Computed values

When an O atom (bonded to 2 In and 2 Zn; to 2 In and 3 Zn without the defect; 2.44 Å from the defect) at an O vacancy (charge +2; the missing O was bonded to 3 In; nearest metals In at 2.1 Å, In at 2.3 Å, In at 2.9 Å, Zn at 2.9 Å and Zn at 3.1 Å) in non-crystalline In-Zn oxide of metal composition In:Zn = 1:5 is calculated with HSE06 on r2SCAN geometries (remark: such values missed their lab check; a learned potential made the glass; includes a lasting rearrangement of the glass), the C_Q (e²qQ/h) of ¹⁷O is -1.20 MHz.
When the reaction SiH4(g) → SiH3* + H* (dissociative adsorption; SiH3 goes to the P atom and H to the Si atom) at the two atoms of one dimer (bare Si and bare P) on clean Si(001)-(2×1) surface (2.36 nm² cell) is calculated with RPBE//r2SCAN+rVV10 (remark: not checked against measurements), the reactant adsorption energy (negative if bound) is 0.24 eV and the reaction energy from separated reactants to product is -0.99 eV.
We ran r2SCAN on GaN (wurtzite), B content 8.33% of cation sites ((0001) film at 0% biaxial strain, one quasi-random Ga44B4N48 cell) (remark: the same calculation in r2SCAN+rVV10 missed its lab check) and found that its high-frequency dielectric constant perpendicular to the c axis is 5.37 and its electronic dielectric constant along [0001] is 5.54.
We ran HSE06 on Pd interstitial migration in monoclinic O2Zr (path: the lowest for long-range travel within one plane, charge 0) (remark: not checked against measurements) and found that its lowest principal value of the elastic dipole difference, saddle point minus orientation-averaged ground state (positive = expansive) is 2.7 eV, its second-largest eigenvalue of the migration dipole tensor P_sad − ⟨Pgs⟩, ground state averaged over its orientations, positive sign for dilation is 15.2 eV and its largest principal value of the saddle-point elastic dipole tensor relative to the orientationally averaged ground-state dipole tensor (positive for lattice expansion) is 25.2 eV.
When atomic F adsorbed on diamond(100)-(2×1), with one H on each dimer atom (coverage 0.99 per nm², reacted: HF (with H from the surface, unbound)) is calculated with ωB97M-V//r2SCAN+rVV10 (remark: not checked against measurements), the reactive adsorption energy from the gas (negative if exothermic) is -1.63 eV and the reactive adsorption energy (against half a free F2 molecule) is -0.81 eV.
When the reaction [C5H7O2]* + CoCp2 → C5H5* + [C5H7O2]Co(C5H5)* (CoCp2 = bis(cyclopentadienyl)cobalt) at a full inhibitor layer of acetylacetone (enol) (bound by Hacac → C5H7O2* + ½ H2; 2.7 per nm²) on bare cobalt(0001) (1.47 nm² cell) is calculated with optB88-vdW//r2SCAN+rVV10 (remark: not checked against measurements; a structure isn't fully relaxed; from a constrained structure, not a true saddle), the saddle-point energy relative to the isolated reactants is 2.82 eV and the ETS − EIS, with the adsorbed state as initial state (IS) is 3.58 eV.
When a freestanding (0001)-oriented film of wurtzite AlN (P63mc, 3 cation layers thick) (bare, faces named by its polarization as cut) is calculated with r2SCAN+rVV10 (remark: not checked against measurements; the film left that phase as it relaxed, and what it became depends on the search), the half the slab's total excess 2D stress along the 3.10 Å lattice vector (tensile positive) is -8.30 N/m, the excess stress per surface transverse to the 3.10 Å cell edge (positive values tensile) is -8.30 N/m and the abs. excess shear stress (per face, along the 3.10 Å cell axis) is 0.00 N/m.
When the reaction Ru(EtCp)(dmpd)* → Ru(dmpd)* + (EtCp)* on Ru(0001) precovered with 5.0 O per nm² (1.59 nm² cell, dmpd: 2,4-dimethylpentadienyl) is calculated with rev-vdW-DF2 (remark: this method missed its lab check on clean surfaces' barriers; the saddle is mainly another motion than the bond's breaking), the activation energy (Ea) relative to the adsorbed reactant state is 1.88 eV and the transition-state energy relative to the gas-phase reactant is 0.33 eV.
When an adlayer of CH3 on Ru/Si-terminated CsCl-type RuSi(110) (0.97 nm² cell) is calculated with RPBE//rev-vdW-DF2 (remark: not checked against measurements), the average E_ads at 1.0 adsorbates/nm², negative for exothermic adsorption is -1.34 eV, the average E_ads at 4.1 adsorbates/nm², negative for exothermic adsorption is -1.35 eV, the average E_ads at 6.2 adsorbates/nm², negative for exothermic adsorption is -1.24 eV, the average E_ads at 7.2 adsorbates/nm², negative for exothermic adsorption is -1.23 eV, the average E_ads at 8.2 adsorbates/nm², negative for exothermic adsorption is -1.15 eV and the average E_ads at 9.3 adsorbates/nm², negative for exothermic adsorption is -1.02 eV.
When the gas-phase dissociation Co(SiH3)(CO)2⁺ (rearranged) → Co(SiH3)(CO)⁺ + CO is calculated with ωB97M-V//ωB97X-D3(BJ) (remark: not checked against measurements; spin-contaminated), the reaction energy for dissociation at 0 K is 1.28 eV.
We ran LAK on r2SCAN geometries on an O atom (neighbours Zn at 1.86 Å (which has 4 O), Zn at 1.90 Å (4 O), Zn at 1.93 Å (4 O); 2.78 Å from the defect) at an O vacancy holding one H (charge -1; as H on metal; the missing O was bonded to 4 Zn; nearest metals Zn at 1.8 Å, Zn at 1.8 Å, Zn at 2.2 Å, Zn at 2.7 Å and Zn at 3.3 Å) in non-crystalline Ga-Zn oxide of metal composition Ga:Zn = 1:5 (remark: such values missed their lab check; a learned potential made the glass; metals trap two of the electrons, and in HSE06 such forms are almost never as stable as charge +1) and found that its C_Q (e²qQ/h) of ¹⁷O is 3.65 MHz and its η (EFG) is 0.52.
We ran HSE06 on a Si dangling bond (backed by three Si, a centre of the Pb family) near the interface of SiO2/Si(001) (model 2) (1.3 Å into the Si from interface 2) (remark: one site in one model; this method failed its lab check) and found that its ε_vert(0→-1) − EV(Si) is 1.15 eV, its E_rel (q: 0 → -1, after the vertical transition) is 0.43 eV, its ε_vert(-1→0) − EV(Si) is 0.24 eV, its E_rel (q: -1 → 0, after the vertical transition) is 0.48 eV and its ΔQ = (Σ mi ΔR_i²)^½ between charge states 0 and -1 is 3.3 amu^½ Å.